Crystal & Method & Remark & Work of separation W$_{sep}$ [J/m2] \\
\hline
Sr (0001) [P6$_3$/mmc]/Zr$_2$N$_2$S (0001) [P6$_3$/mmc] interface & r²SCAN+rVV10 & this method failed a lab check: work of separation & 1.13 \\